{"compound": "tetragonal ordered W₀.₇₅Mo₀.₂₅O₃", "space_group": "P4mm", "system": "nitrogen dopant on an oxygen site (site 5 of 6), 8.33% N doping", "method": "PBE+rVV10L", "theoretical widest gap near the Fermi level [eV]": 0.301, "theoretical gap between filled and empty levels [eV]": 0.000}
{"compound": "trigonal ordered Mg₀.₅Zn₀.₅O", "space_group": "P3m1", "method": "DFT (r2SCAN)", "volume [Å³/atom]": 11.8}
{"compound": "cubic InAs(001) slab", "space_group": "Pa3̄", "system": "11.3 Å thick film", "experimental value": "InAs (F-43m): surface energy 0.43 J/m² (single crystal, (110) face, indentation)", "method": "DFT (PBEsol)", "remark": "doubtful: it includes the strain energy of another functional's geometry", "surface energy [J/m2]": 0.44}
{"compound": "monoclinic ordered YScAl₀.₅In₀.₅N₃", "space_group": "P2/m", "method": "MACE-MPA-0 (machine-learned potential)", "elastic Debye temperature [K]": 632.6}
{"compound": "tetragonal Pt₆GaBi", "space_group": "P4/mmm", "system": "germanium dopant on a gallium site, 1 out of 4", "method": "DFT (PBE)", "density of states within about 0.4 eV of the Fermi level [states/eV per atom]": 0.528}
{"compound": "monoclinic TiMoAl₆", "space_group": "C2/m", "method": "rev-vdW-DF2", "density of states within about 0.4 eV of the Fermi level [states/eV per atom]": 0.304}
{"compound": "rhombohedral TiVC₂", "space_group": "R3̄m", "method": "MACE-MPA-0 (machine-learned potential)", "volume [Å³/atom]": 9.5}
{"compound": "orthorhombic SrAg₂(110) slab", "space_group": "Imma", "system": "10.3 Å thick film", "method": "RPBE", "remark": "doubtful: it includes the strain energy of another functional's geometry", "surface energy [J/m2]": 0.56}
{"compound": "GeBiSbTe₄", "system": "atomically thin sheet", "method": "DFT (r2SCAN)", "remark": "doubtful", "electron affinity [eV]": 4.56}
{"compound": "monoclinic SnNbVS₆", "space_group": "Cm", "system": "atomically thin sheet, 1-layer", "method": "hybrid DFT (HSE06)", "net moment [μB/atom]": 0.22}
{"compound": "orthorhombic MgSn₃O₄", "space_group": "Pmm2", "system": "atomically thin sheet, 2L", "method": "PBE+D3(BJ)", "mean distance to the nearest neighbour [Å]": 2.105, "height between the outermost atoms [Å]": 7.100, "mean spacing of the layers [Å]": 4.778}
{"compound": "tetragonal Na₄Ta₂NbBiO₁₂", "space_group": "I4/mmm", "method": "DFT (PBE)", "density [g/cm³]": 6.041, "mean distance to the nearest neighbour [Å]": 2.139, "lattice constant a [Å]": 5.687, "lattice constant c [Å]": 16.11, "mean distance from Nb to its 6 nearest neighbours [Å]": 1.974, "mean distance from Bi to its 6 nearest neighbours [Å]": 2.076}